First-principles data

compound	case	functional	remark	log10 of the net rate per site in s⁻¹ at 150 °C, for this reaction in the absence of competing ones	log10 of the net rate per site in s⁻¹ at 250 °C, for this reaction in the absence of competing ones	log10 of the net rate per site in s⁻¹ at 350 °C, for this reaction in the absence of competing ones
methylated amorphous SiO2 as a model for SiOCH, with 2.8 Si–CH3 nm⁻² and 1.4 OH nm⁻²	reaction O-[C3H9Si]* + Ta(NMe2)5 → O-Ta(NMe2)4* + [C3H9Si]NMe2 (Ta(NMe2)5 = pentakis(dimethylamido)tantalum) at a full inhibitor layer of (dimethylamino)trimethylsilane (bound by SiMe3(NMe2) + H* → SiC3H9* + C2H7N; 0.7 per nm²), surface cell area 1.45 nm², p = 10 Pa	transition-state theory on HSE06-D3(BJ)//r2SCAN+rVV10	not checked against measurements; a higher saddle may lie on the way; from a constrained structure, not a true saddle; one patch of a glass that a learned potential made; the separated products may be too high; the slab may have a lower form; with estimated vibrations	-25.9	-21.4	-18.3
amorphous Si3N4 with 4.3 NH2 and 4.3 NH per nm²	reaction [C6H5S]* + HfCp(NMe2)3 → NMe2* + [C6H5S]Hf(C5H5)(NMe2)2 (HfCp(NMe2)3 = (cyclopentadienyl)tris(dimethylamido)hafnium) at a full inhibitor layer of benzenethiol (bound by PhSH + NH2* → C6H5S* + NH3; 3.4 per nm²), less one molecule per cell,, 1.16 nm² cell, gas at 10 Pa	transition-state theory on optB88-vdW//r2SCAN+rVV10	not checked against measurements; from a constrained structure, not a true saddle; its edge-sharing tetrahedra may be unusually reactive; one patch of a glass that a learned potential made; the final products' energy is unknown; the slab has a lower form; with estimated vibrations	-42.7	-35.5	-30.7